First-principles data

compound, space group, system, method, average DOS within approximately ±0.2 eV of the Fermi level [states/eV per atom], E(ε) − E(0) [meV per atom], "average in-plane normal stress (+ tensile, − compressive) [GPa]"
tetragonal Zr2YN3, "I4/mmm, tetragonal", biaxially strained by +1% in the (001) plane, AM05, 0.273, 3.778, 5.125